Formula	Space group	Functional	Remark	Energy relative to the composition-weighted average of SrO and PbO in their Fm-3m forms [meV per atom]
tetragonal SrPbO2	P4/mmm	hybrid DFT (HSE06)	doubtful: it includes the strain energy of another functional's geometry	-48.37